First-principles data

Compound & Space group & System & Functional & Result \\
\hline
MoCoB & Pnma, No. 62 & - & DFT-r2SCAN & formation energy from the elements -0.38 eV atom⁻¹ \\
Ge$_{19}$S$_{22}$ & Amm2, No. 38 & - & r2SCAN+D4 & incompressibility 25 GPa \\
Na$_4$Tl$_4$Al$_6$Si$_6$O$_{24}$BrF & P23, No. 195 & - & DFT-r2SCAN & crystal density 3.77 g cm⁻³; formation energy with respect to competing phases 25 meV/atom; E$_{coh}$ 5.63 eV atom⁻¹ \\
Ga$_2$AlP$_3$ & P3m1, No. 156 & - & DFT-r2SCAN & atomic volume 20.4 Å3/atom \\
La$_2$Bi$_2$Ti$_3$O$_{12}$ & Aea2, No. 41 & - & r2SCANh & calculated bandgap energy 3.37 eV \\
CaMg4SnBi2 & P63/mmc & - & strained cells' stresses (r2SCAN) & longitudinal elastic stiffness given to AMSET 70 GPa \\
Pb2TiPoO6 & R3m & - & DFT-HSE06 & calculated E$_g$ (direct) 4.27 eV; calculated SOC-corrected band gap 3.50 eV; crystal density 8.42 g cm⁻³; formation energy with respect to competing phases 74 meV/atom \\
GeIrS2 & P21/c & - & r2SCANh & formation energy from the elements -0.52 eV atom⁻¹ \\
K2Te3 & Pnma & - & r2SCAN+rVV10 with independent particles and HSE06's gap, at long wavelengths & Δn(ω→0) in the IPA 1.556; index of refraction n(λ → ∞) at the independent-particle level 2.93 \\
Rb$_4$Ge$_2$Sb$_2$OS$_7$Br$_2$ & P1, No. 1 & - & vdW-DF-cx & formation energy from the elements -0.96 eV atom⁻¹ \\
CuAu$_2$O$_4$ & I4$_1$/a, No. 88 & temperature: 300 & DFT-HSE06 & proportion of heat-carrying phonon scattering due to 4-phonon interactions at 300 K (Peierls-Boltzmann equation, HSE06 hybrid functional) 8.2 %; phonon mean free path at 50% cumulative lattice thermal conductivity at 300 K (BTE, HSE06) 97.4 nm \\
MgSi$_{16}$O$_{32}$ & P2/m, No. 10 & - & DFT-r2SCAN & atomic volume 16.9 Å3/atom \\
LaPtSb & F$\bar{4}$3m, No. 216 & temperature: 900, bands: hse06, carriers: holes, doping: 19 & strained cells' stresses (r2SCAN) & longitudinal elastic stiffness given to AMSET 129 GPa \\
ZnGa$_2$GeAs$_4$ & I$\bar{4}$2m, No. 121 & - & DFT-r2SCAN & incompressibility 71 GPa \\
BaCd$_2$As$_2$ & Pnma, No. 62 & - & HSE06+D3 & magnetization M 0.00 μB/atom \\
HoScGa (112) surface & Pnma, No. 62 & - & DFT-r2SCAN & work function Φ 3.62 eV \\